RPBE//rev-vdW-DF2 run on ruthenium (0001) substrate carrying an adsorbed layer of atomic fluorine, cell cross-section 1.02 nm^2 (remark: a forced packing, past saturation) finished: average formation energy per adsorbate at a coverage of 23.6 nm⁻², relative to gas-phase F2 = -1.02 eV
rev-vdW-DF2 run on an adlayer of SiF on Co/Si-terminated CoSi(100), 1.17 nm² cell (remark: not checked against measurements) finished: ΔEf per adsorbate at θ = 11.9 nm⁻² (ref. HF(g), SiH4(g), H2(g)) = -1.61 eV, ΔEf per adsorbate at θ = 12.8 nm⁻² (ref. HF(g), SiH4(g), H2(g)) = -1.51 eV, ΔEf per adsorbate at θ = 15.4 nm⁻² (ref. HF(g), SiH4(g), H2(g)) = -1.23 eV
RPBE//rev-vdW-DF2 run on adlayer of Cp on Si-terminated NiSi2(111), cell cross-section 1.54 nm^2 (remark: not checked against measurements; lies above a mixture of thinner and denser layers in rev-vdW-DF2) finished: mean formation energy per adsorbate at 3.3 per nm², against CH4(g) and H2(g) = 7.00 eV, mean formation energy per adsorbate at 4.6 per nm², against CH4(g) and H2(g) = 7.45 eV
rev-vdW-DF2 run on F adlayer on γ-TiAl (110), Al termination, cell cross-section 1.37 nm^2 (remark: not checked against measurements; lies above a mixture of thinner and denser layers in rev-vdW-DF2) finished: average formation energy per adsorbate at a coverage of 4.4 nm⁻², relative to gas-phase F2 = -4.39 eV
RPBE//rev-vdW-DF2 run on NH adlayer on the Al/Ni-terminated NiAl(110) surface, cell cross-section 0.94 nm^2 (remark: not checked against measurements; lies above a mixture of thinner and denser layers in rev-vdW-DF2) finished: mean formation energy per adsorbate at 4.3 per nm², against NH3(g) and H2(g) = 0.14 eV
rev-vdW-DF2 run on an adlayer of atomic F on Si-terminated IrSi(011) (axes b < a < c), 1.57 nm² cell (remark: not checked against measurements; the surface itself rearranges; at best metastable in rev-vdW-DF2; may be far too high, as forms that rebuild the surface were set aside) finished: average formation energy per adsorbate at a coverage of 12.7 nm⁻², relative to gas-phase F2 = -3.46 eV
r2SCAN+rVV10//rev-vdW-DF2 run on rhodium (111) substrate carrying an adsorbed layer of atomic carbon, cell cross-section 1.01 nm^2 (remark: the slab's lower magnetic state isn't used) finished: mean formation energy per adsorbate at 1.0 per nm², against CH4(g) and H2(g) = 1.40 eV, mean formation energy per adsorbate at 4.0 per nm², against CH4(g) and H2(g) = 1.53 eV, mean formation energy per adsorbate at 6.0 per nm², against CH4(g) and H2(g) = 1.74 eV, mean formation energy per adsorbate at 7.9 per nm², against CH4(g) and H2(g) = 1.93 eV, mean formation energy per adsorbate at 8.9 per nm², against CH4(g) and H2(g) = 2.11 eV, mean formation energy per adsorbate at 9.9 per nm², against CH4(g) and H2(g) = 2.27 eV
RPBE//rev-vdW-DF2 run on adlayer of TiCp on Si-terminated C49-TiSi2(021) (axes a < c < b), cell cross-section 1.9 nm^2 (remark: not checked against measurements; a forced packing, past saturation; the program warned about an electronic state) finished: integral formation energy per adsorbate at 4.7 nm⁻², Ti(s)/CH4(g)/H2(g) references = 5.99 eV
r2SCAN+rVV10//rev-vdW-DF2 run on NH2 adlayer on the Co/Si-terminated CoSi2(110) surface, cell cross-section 1.21 nm^2 (remark: not checked against measurements; the surface itself rearranges; at best metastable in rev-vdW-DF2) finished: mean formation energy per adsorbate at 14.0 per nm², against NH3(g) and H2(g) = -0.32 eV
optB88-vdW//rev-vdW-DF2 run on adsorbed layer of CH3CH(CH3)O on Al-terminated Al3Ti(110), cell cross-section 1.4 nm^2 (remark: not checked against measurements; the surface itself rearranges; at best metastable in rev-vdW-DF2; may be far too high, as forms that rebuild the surface were set aside) finished: ΔEf per adsorbate at θ = 7.1 nm⁻² (ref. CH4(g), H2O(g), H2(g)) = 1.51 eV
RPBE//rev-vdW-DF2 run on adlayer of iPr-amd on Ni/Si-terminated NiSi(111), 1.54 nm² cell, iPr-amd: N,N'-diisopropylacetamidinate (remark: not checked against measurements) finished: ΔEf per adsorbate at θ = 0.6 nm⁻² (ref. CH4(g), NH3(g), H2(g)) = 8.19 eV, ΔEf per adsorbate at θ = 1.3 nm⁻² (ref. CH4(g), NH3(g), H2(g)) = 8.13 eV, ΔEf per adsorbate at θ = 1.9 nm⁻² (ref. CH4(g), NH3(g), H2(g)) = 9.00 eV, ΔEf per adsorbate at θ = 2.6 nm⁻² (ref. CH4(g), NH3(g), H2(g)) = 9.55 eV
r2SCAN+rVV10//rev-vdW-DF2 run on layer of (CH3)3CN adsorbed on the nitrogen-terminated (10-11) face of epsilon-TaN, cell cross-section 1.96 nm^2 (remark: not checked against measurements) finished: ΔEf per adsorbate at θ = 0.5 nm⁻² (ref. CH4(g), NH3(g), H2(g)) = 0.73 eV, ΔEf per adsorbate at θ = 1.0 nm⁻² (ref. CH4(g), NH3(g), H2(g)) = 0.71 eV, ΔEf per adsorbate at θ = 1.5 nm⁻² (ref. CH4(g), NH3(g), H2(g)) = 0.72 eV, ΔEf per adsorbate at θ = 2.0 nm⁻² (ref. CH4(g), NH3(g), H2(g)) = 0.73 eV, ΔEf per adsorbate at θ = 2.6 nm⁻² (ref. CH4(g), NH3(g), H2(g)) = 0.81 eV, ΔEf per adsorbate at θ = 3.1 nm⁻² (ref. CH4(g), NH3(g), H2(g)) = 0.92 eV
RPBE//rev-vdW-DF2 run on iridium (111) substrate carrying an adsorbed layer of atomic carbon, cell cross-section 1.03 nm^2 finished: mean formation energy per adsorbate at 1.0 per nm², against CH4(g) and H2(g) = 1.74 eV, mean formation energy per adsorbate at 3.9 per nm², against CH4(g) and H2(g) = 1.87 eV, mean formation energy per adsorbate at 5.8 per nm², against CH4(g) and H2(g) = 2.10 eV, mean formation energy per adsorbate at 6.8 per nm², against CH4(g) and H2(g) = 2.21 eV, mean formation energy per adsorbate at 7.8 per nm², against CH4(g) and H2(g) = 2.35 eV, mean formation energy per adsorbate at 9.7 per nm², against CH4(g) and H2(g) = 2.62 eV
RPBE//rev-vdW-DF2 run on adsorbed SiF layer on the Si-terminated (210) surface of HfSi (lattice constants b < c < a), cell cross-section 1.07 nm^2 (remark: not checked against measurements; lies above a mixture of thinner and denser layers in rev-vdW-DF2) finished: ΔEf per adsorbate at θ = 1.9 nm⁻² (ref. HF(g), SiH4(g), H2(g)) = -0.85 eV, ΔEf per adsorbate at θ = 5.6 nm⁻² (ref. HF(g), SiH4(g), H2(g)) = -0.99 eV
rev-vdW-DF2 run on tungsten (110) substrate carrying an adsorbed layer of atomic chlorine, cell cross-section 1.14 nm^2 finished: average formation energy per adsorbate at a coverage of 0.9 nm⁻², relative to gas-phase Cl2 = -2.85 eV, average formation energy per adsorbate at a coverage of 3.5 nm⁻², relative to gas-phase Cl2 = -2.89 eV, average formation energy per adsorbate at a coverage of 5.3 nm⁻², relative to gas-phase Cl2 = -2.84 eV, average formation energy per adsorbate at a coverage of 7.0 nm⁻², relative to gas-phase Cl2 = -2.69 eV, average formation energy per adsorbate at a coverage of 8.8 nm⁻², relative to gas-phase Cl2 = -2.59 eV, average formation energy per adsorbate at a coverage of 10.5 nm⁻², relative to gas-phase Cl2 = -2.46 eV
r2SCAN+rVV10//rev-vdW-DF2 run on SiF adsorbed on Mo(110), cell cross-section 1.12 nm^2 finished: ΔEf per adsorbate at θ = 0.9 nm⁻² (ref. HF(g), SiH4(g), H2(g)) = -2.83 eV, ΔEf per adsorbate at θ = 3.6 nm⁻² (ref. HF(g), SiH4(g), H2(g)) = -2.87 eV, ΔEf per adsorbate at θ = 7.1 nm⁻² (ref. HF(g), SiH4(g), H2(g)) = -2.89 eV, ΔEf per adsorbate at θ = 8.9 nm⁻² (ref. HF(g), SiH4(g), H2(g)) = -2.77 eV, ΔEf per adsorbate at θ = 10.7 nm⁻² (ref. HF(g), SiH4(g), H2(g)) = -2.66 eV, ΔEf per adsorbate at θ = 12.5 nm⁻² (ref. HF(g), SiH4(g), H2(g)) = -2.42 eV
optB88-vdW//rev-vdW-DF2 run on an adlayer of atomic H on Si-terminated MnP-type RhSi(011) (axes b < a < c), 1.58 nm² cell (remark: not checked against measurements; lies above a mixture of thinner and denser layers in rev-vdW-DF2) finished: average formation energy per adsorbate at a coverage of 2.5 nm⁻², relative to gas-phase H2 = -0.29 eV, average formation energy per adsorbate at a coverage of 5.1 nm⁻², relative to gas-phase H2 = -0.30 eV
optB88-vdW//rev-vdW-DF2 run on adlayer of Cp on Si-terminated tetragonal MoSi2(112), cell cross-section 1.24 nm^2 (remark: not checked against measurements; the surface itself rearranges; a forced packing, past saturation) finished: mean formation energy per adsorbate at 5.6 per nm², against CH4(g) and H2(g) = 5.85 eV
r2SCAN+rVV10//rev-vdW-DF2 run on adlayer of CuCp on Al-terminated θ-CuAl2(001), cell cross-section 1.46 nm^2 (remark: not checked against measurements) finished: integral formation energy per adsorbate at 4.8 nm⁻², Cu(s)/CH4(g)/H2(g) references = 6.60 eV, integral formation energy per adsorbate at 5.5 nm⁻², Cu(s)/CH4(g)/H2(g) references = 6.83 eV
optB88-vdW//rev-vdW-DF2 run on OH-covered Ni-terminated δ-Ni2Si(100), indexed with b < a < c, cell cross-section 1.05 nm^2 (remark: not checked against measurements; the surface itself rearranges; at best metastable in rev-vdW-DF2) finished: mean formation energy per adsorbate at 12.4 per nm², against H2O(g) and H2(g) = -0.41 eV
r2SCAN+rVV10//rev-vdW-DF2 run on N(CH3)2 adlayer on the Si/Ti-terminated Ti5Si3(0001) surface, cell cross-section 1.44 nm^2 (remark: not checked against measurements; a forced packing, past saturation; run without spin, with rev-vdW-DF2's change with spin added) finished: ΔEf per adsorbate at θ = 6.3 nm⁻² (ref. CH4(g), NH3(g), H2(g)) = 1.68 eV
rev-vdW-DF2 run on NH2 adsorbed on Pt(111), cell cross-section 1.29 nm^2 (remark: the surface itself rearranges) finished: mean formation energy per adsorbate at 7.8 per nm², against NH3(g) and H2(g) = 0.21 eV
r2SCAN+rVV10//rev-vdW-DF2 run on an adlayer of atomic I on Al/Rh-terminated RhAl(110), 1.01 nm² cell (remark: not checked against measurements; at best metastable in rev-vdW-DF2) finished: average formation energy per adsorbate at a coverage of 8.9 nm⁻², relative to gas-phase I2 = -1.16 eV
optB88-vdW//rev-vdW-DF2 run on an adlayer of atomic Cu on Cu(111), 0.9 nm² cell (remark: not checked against measurements) finished: integral formation energy per adsorbate at 1.1 nm⁻², Cu(s) reference = 0.76 eV, integral formation energy per adsorbate at 17.7 nm⁻², Cu(s) reference = -0.01 eV, integral formation energy per adsorbate at 21.1 nm⁻², Cu(s) reference = 0.18 eV
rev-vdW-DF2 run on cobalt (0001) substrate carrying an adsorbed layer of atomic hydrogen, cell cross-section 0.85 nm^2 (remark: not checked against measurements) finished: average formation energy per adsorbate at a coverage of 1.2 nm⁻², relative to gas-phase H2 = -0.55 eV, average formation energy per adsorbate at a coverage of 4.7 nm⁻², relative to gas-phase H2 = -0.54 eV, average formation energy per adsorbate at a coverage of 7.1 nm⁻², relative to gas-phase H2 = -0.54 eV, average formation energy per adsorbate at a coverage of 9.4 nm⁻², relative to gas-phase H2 = -0.53 eV, average formation energy per adsorbate at a coverage of 11.8 nm⁻², relative to gas-phase H2 = -0.51 eV, average formation energy per adsorbate at a coverage of 14.1 nm⁻², relative to gas-phase H2 = -0.49 eV
rev-vdW-DF2 run on NH adlayer/β-Mo2N(001) (Mo/N-terminated), cell cross-section 1.08 nm^2 (remark: not checked against measurements; at best metastable in rev-vdW-DF2) finished: mean formation energy per adsorbate at 14.8 per nm², against NH3(g) and H2(g) = 0.37 eV
optB88-vdW//rev-vdW-DF2 run on BH adsorbed on Ni(111), cell cross-section 0.85 nm^2 (remark: not checked against measurements; lies above a mixture of thinner and denser layers in rev-vdW-DF2) finished: mean formation energy per adsorbate at 16.5 per nm², against BH3(g) and H2(g) = -1.25 eV
r2SCAN+rVV10//rev-vdW-DF2 run on an adlayer of SiH on Si-terminated TaSi2(10-12), 1.53 nm² cell (remark: not checked against measurements; the surface itself rearranges; at best metastable in rev-vdW-DF2) finished: mean formation energy per adsorbate at 13.8 per nm², against SiH4(g) and H2(g) = -0.15 eV, mean formation energy per adsorbate at 14.4 per nm², against SiH4(g) and H2(g) = -0.09 eV
optB88-vdW//rev-vdW-DF2 run on CH3CH(CH2)CH3 adlayer on the Al/Co-terminated CoAl(110) surface, cell cross-section 0.91 nm^2 (remark: not checked against measurements) finished: mean formation energy per adsorbate at 1.1 per nm², against CH4(g) and H2(g) = 2.03 eV, mean formation energy per adsorbate at 2.2 per nm², against CH4(g) and H2(g) = 1.99 eV, mean formation energy per adsorbate at 3.3 per nm², against CH4(g) and H2(g) = 2.01 eV, mean formation energy per adsorbate at 4.4 per nm², against CH4(g) and H2(g) = 2.03 eV, mean formation energy per adsorbate at 5.5 per nm², against CH4(g) and H2(g) = 2.66 eV
RPBE//rev-vdW-DF2 run on C-covered Mo5Si3(110) surface with Si termination (atomic C adlayer), cell cross-section 1.01 nm^2 (remark: not checked against measurements; lies above a mixture of thinner and denser layers in rev-vdW-DF2) finished: mean formation energy per adsorbate at 4.0 per nm², against CH4(g) and H2(g) = 2.66 eV
rev-vdW-DF2 run on I adatom layer on HfN(100) terminated by both Hf and N atoms, cell cross-section 1.03 nm^2 (remark: not checked against measurements; the program warned about an electronic state) finished: average formation energy per adsorbate at a coverage of 7.8 nm⁻², relative to gas-phase I2 = -2.01 eV
RPBE//rev-vdW-DF2 run on adsorbed layer of (CH3)3CN on Si-terminated Mo3Si(110), cell cross-section 2.03 nm^2 (remark: not checked against measurements) finished: ΔEf per adsorbate at θ = 0.5 nm⁻² (ref. CH4(g), NH3(g), H2(g)) = 3.59 eV, ΔEf per adsorbate at θ = 1.0 nm⁻² (ref. CH4(g), NH3(g), H2(g)) = 3.60 eV, ΔEf per adsorbate at θ = 1.5 nm⁻² (ref. CH4(g), NH3(g), H2(g)) = 3.62 eV, ΔEf per adsorbate at θ = 2.0 nm⁻² (ref. CH4(g), NH3(g), H2(g)) = 3.65 eV, ΔEf per adsorbate at θ = 2.5 nm⁻² (ref. CH4(g), NH3(g), H2(g)) = 3.88 eV, ΔEf per adsorbate at θ = 3.0 nm⁻² (ref. CH4(g), NH3(g), H2(g)) = 4.07 eV